Calculated properties

We ran GGA-PBEsol on the calcium magnesium sulfide Ca$_5$MgS$_6$ [C2/m, #12] (remark: without LO-TO splitting) and found that its highest zone-center phonon is 287 cm⁻¹.
When intermetallic Ba$_2$PtGa [R3m, #160] is calculated with PET-OMAD-S (machine-learned potential) (remark: without LO-TO splitting), the highest zone-center phonon is 170 cm⁻¹.
When the potassium manganese iodide K$_2$MnI$_5$ [I4mm, #107] is calculated with SevenNet-l3i5 (machine-learned potential) (remark: without LO-TO splitting), the highest zone-center phonon is 176 cm⁻¹.
When intermetallic SrMg$_2$In$_6$ [Immm, #71] is calculated with GGA-PBEsol (remark: without LO-TO splitting), the highest zone-center phonon is 238 cm⁻¹.
We ran PET-OMat-S (machine-learned potential) on YScZnIn [F-43m] (remark: without LO-TO splitting) and found that its highest zone-center phonon is 177 cm⁻¹.
When Ta5Cr [Cmmm] is calculated with SevenNet-l3i5 (machine-learned potential) (remark: without LO-TO splitting), the highest zone-center phonon is 249 cm⁻¹.
When intermetallic Sr$_2$IrZn [R3m, #160] is calculated with MACE-MPA-0 (machine-learned potential) (remark: without LO-TO splitting), the highest zone-center phonon is 204 cm⁻¹.
When the scandium oxide Sc$_4$O$_5$ [I4/m, #87] is calculated with MACE-MPA-0 (machine-learned potential) (remark: without LO-TO splitting), the highest zone-center phonon is 415 cm⁻¹.
When Y4SnC2Bi [P-6m2] is calculated with GGA-PBEsol (remark: without LO-TO splitting), the highest zone-center phonon is 485 cm⁻¹.
When intermetallic La$_6$IrSn$_2$ [P$\bar{6}$2m, #189] is calculated with GGA-PBEsol (remark: without LO-TO splitting), the highest zone-center phonon is 131 cm⁻¹.
We ran PET-MAD-S 1.6 (machine-learned potential) on intermetallic MgPd$_5$Al$_4$ [P4/mmm, #123] (remark: without LO-TO splitting) and found that its highest zone-center phonon is 322 cm⁻¹.
We ran SevenNet-l3i5 (machine-learned potential) on CsClF$_6$ [R$\bar{3}$, #148] (remark: without LO-TO splitting) and found that its highest zone-center phonon is 560 cm⁻¹.
When CdHg$_2$Se$_2$Te [Cmc2$_1$, #36] is calculated with Stillinger-Weber (force field) (remark: without LO-TO splitting), the highest zone-center phonon is 229 cm⁻¹.
When CoIn6Bi2 [P-62m] is calculated with GGA-PBEsol (remark: without LO-TO splitting), the highest zone-center phonon is 175 cm⁻¹.
We ran MACE-MPA-0 (machine-learned potential) on intermetallic AuAg$_4$Sn [Amm2, #38] (remark: without LO-TO splitting) and found that its highest zone-center phonon is 133 cm⁻¹.
When intermetallic FeCo$_4$Al$_5$ [P4/mmm, #123] is calculated with SevenNet-0 (machine-learned potential) (remark: without LO-TO splitting), the highest zone-center phonon is 352 cm⁻¹.
When the rubidium strontium tin telluride Rb$_2$SrSnTe$_4$ [I$\bar{4}$2m, #121] is calculated with SevenNet-0 (machine-learned potential) (remark: without LO-TO splitting), the highest zone-center phonon is 144 cm⁻¹.
We ran PET-OMat-S (machine-learned potential) on intermetallic Zr$_2$RuPd [P4/mmm, #123] (remark: without LO-TO splitting) and found that its highest zone-center phonon is 216 cm⁻¹.
When intermetallic Co$_2$Ni [I4/mmm, #139] is calculated with PET-OMat-S (machine-learned potential) (remark: without LO-TO splitting), the highest zone-center phonon is 261 cm⁻¹.
We ran PET-MAD-S 1.6 (machine-learned potential) on RbSnTe$_2$S [P$\bar{1}$, #2] (remark: without LO-TO splitting) and found that its highest zone-center phonon is 339 cm⁻¹.
We ran PET-MAD-S 1.6 (machine-learned potential) on the hafnium zinc indium carbide Hf$_4$ZnInC$_2$ [P$\bar{6}$m2, #187] (remark: without LO-TO splitting) and found that its highest zone-center phonon is 579 cm⁻¹.
When La2Cr2CSi2 [I4/mmm] is calculated with SevenNet-0 (machine-learned potential) (remark: without LO-TO splitting), the highest zone-center phonon is 360 cm⁻¹.
We ran GGA-PBEsol on intermetallic LaZn$_2$GaAl [Imm2, #44] (remark: without LO-TO splitting) and found that its highest zone-center phonon is 269 cm⁻¹.
We ran MACE-MPA-0 (machine-learned potential) on the hafnium zirconium carbide HfZr$_5$C$_4$ [C2/m, #12] (remark: without LO-TO splitting) and found that its highest zone-center phonon is 585 cm⁻¹.
When MgIr2Sn2 [P-3m1] is calculated with PET-OMat-S (machine-learned potential) (remark: without LO-TO splitting), the highest zone-center phonon is 285 cm⁻¹.
We ran PET-OMAD-S (machine-learned potential) on the titanium niobium silicide TiNbSi$_4$ [C2/m, #12] (remark: without LO-TO splitting) and found that its highest zone-center phonon is 462 cm⁻¹.
We ran PET-MAD-S 1.6 (machine-learned potential) on the indium gallium antimonide In$_2$Ga$_3$Sb$_5$ [I$\bar{4}$m2, #119] (remark: without LO-TO splitting) and found that its highest zone-center phonon is 216 cm⁻¹.
When intermetallic Ti$_4$Nb$_3$Pt$_2$ [P$\bar{3}$m1, #164] is calculated with GGA-PBEsol (remark: without LO-TO splitting), the highest zone-center phonon is 271 cm⁻¹.
When the sodium calcium phosphide NaCaP [F$\bar{4}$3m, #216] is calculated with PET-OMat-S (machine-learned potential) (remark: without LO-TO splitting), the highest zone-center phonon is 224 cm⁻¹.
When Pb$_2$CdSSe$_2$ [I4mm, #107] is calculated with GGA-PBEsol (remark: without LO-TO splitting), the highest zone-center phonon is 197 cm⁻¹.
We ran MACE-MPA-0 (machine-learned potential) on HfVO4 [P2/c] (remark: without LO-TO splitting) and found that its highest zone-center phonon is 730 cm⁻¹.
We ran GGA-PBEsol on intermetallic Zr$_3$Fe [P4/mmm, #123] (remark: without LO-TO splitting) and found that its highest zone-center phonon is 208 cm⁻¹.